{"formula": "AuAgSn2", "sg": "P21/m", "xc": "r2SCAN+SOC", "remark": "doubtful: it includes the strain energy of another functional's geometry", "E_f [eV/atom]": 0.0}